crystal, system, method, remark, result
amorphous InGaZnO4 of low density (5.53 g/cm³), "O atom (bonded to 3 In and 1 Zn; to 2 In and 1 Zn without the defect; 3.92 Å from the defect) at an O vacancy holding one H (charge -1; as H on metal; the missing O was bonded to 3 In and 1 Ga; nearest metals Ga at 1.9 Å, In at 2.6 Å, In at 2.7 Å, In at 3.1 Å and Ga at 3.2 Å)", LAK on r2SCAN geometries, "such values missed their lab check; a learned potential made the glass; metals trap two of the electrons, and in HSE06 such forms are almost never as stable as charge +1; includes a lasting rearrangement of the glass; the sign means little, as η is near 1", ¹⁷O quadrupole coupling C_Q (eQV_zz/h) -2.38 MHz
amorphous In-Ga-Zn oxide (In:Ga:Zn = 2:1:1), "O atom (bonded to 1 In, 1 Ga and 1 Zn; 2.86 Å from the defect) at an O vacancy (charge 0; the missing O was bonded to 4 In; nearest metals In at 1.7 Å, In at 1.9 Å, In at 2.4 Å, In at 2.7 Å and In at 3.6 Å)", r²SCAN, such values missed their lab check; a learned potential made the glass, ¹⁷O quadrupole coupling C_Q (eQV_zz/h) 2.75 MHz; η (EFG) 0.78
"amorphous mixed oxide of indium, gallium and zinc in the atomic proportions 4:1:1", "O atom (bonded to 1 In, 1 Ga and 1 Zn; 1.96 Å from the defect) at interstitial H (charge +1; as a hydroxyl; nearest metals In at 2.4 Å, In at 2.6 Å, In at 2.7 Å, Zn at 2.7 Å and In at 3.1 Å)", HSE06 on r2SCAN geometries, such values missed their lab check; a learned potential made the glass, ¹⁷O quadrupole coupling C_Q (eQV_zz/h) 4.80 MHz
"amorphous mixed oxide of indium, gallium and zinc in the atomic proportions 1:4:1", "O atom (bonded to 1 In, 1 Ga and 1 Zn; 3.22 Å from the defect) at an O vacancy (charge 0; the missing O was bonded to 3 Ga; nearest metals Ga at 1.6 Å, Ga at 1.7 Å, Ga at 2.4 Å, Ga at 2.8 Å and Ga at 3.2 Å)", LAK on r2SCAN geometries, such values missed their lab check; a learned potential made the glass, ¹⁷O quadrupole coupling C_Q (eQV_zz/h) 4.94 MHz